First-principles data

Q: What does r2SCAN+U give for Tl3CrF6 in P21/c?
A: The shortest Cr–F bond length is 1.92 Å and the shortest Tl–F bond length is 2.71 Å.

Q: What does r2SCAN give for TbTiGe in P4/nmm?
A: The shortest Ti–Ge bond length is 2.75 Å and the shortest Tb–Ge bond length is 2.98 Å.

Q: What does r2SCAN give for TlBa$_{2}$NpO$_{6}$ in C2/m?
A: The shortest Np–O bond length is 2.01 Å, the shortest Ba–O bond length is 2.66 Å and the shortest Tl–O bond length is 2.66 Å.

Q: What does r2SCAN give for YIrGa in Pnma?
A: The shortest Ir–Ga bond length is 2.60 Å and the shortest Y–Ir bond length is 2.87 Å.

Task: estimate the r2SCAN+rVV10 result for KAgS in Pnma.
Answer: shortest Ag–S bond length 2.37 Å and shortest K–S bond length 3.11 Å

Q: What does r2SCAN give for PuTiO$_{3}$Cl in C2/m?
A: The shortest Ti–O bond length is 1.85 Å, the shortest Pu–O bond length is 2.23 Å and the shortest Pu–Cl bond length is 3.00 Å.

Task: estimate the r2SCAN result for Ni$_{2}$CrSe$_{4}$ in Imma.
Answer: shortest Ni–Se bond length 2.30 Å and shortest Cr–Se bond length 2.49 Å

Q: What does r2SCAN+U+rVV10 give for ZrVCl$_{6}$ in P$\bar{3}$1c?
A: The shortest Zr–Cl bond length is 2.48 Å and the shortest V–Cl bond length is 2.49 Å.

Q: What does r2SCAN give for Mg$_{13}$Rh in C2/m?
A: The shortest Mg–Rh bond length is 2.83 Å and the nearest-neighbour spacing d(Mg–Mg) is 2.92 Å.

Q: What does r2SCAN give for BBa2Pd6Zn in R-3m?
A: The shortest Pd–B bond length is 2.12 Å, the shortest Pd–Zn bond length is 2.64 Å and the shortest Ba–Pd bond length is 3.14 Å.

Task: estimate the r2SCAN result for Mg$_{6}$InGa$_{6}$ in Immm.
Answer: nearest-neighbour spacing d(Ga–Ga) 2.76 Å, shortest Mg–Ga bond length 2.90 Å and shortest Mg–In bond length 3.23 Å

Task: estimate the r2SCAN result for Pd$_{14}$InGa in P4/mmm.
Answer: shortest Pd–Ga bond length 2.73 Å, nearest-neighbour spacing d(Pd–Pd) 2.75 Å and shortest Pd–In bond length 2.77 Å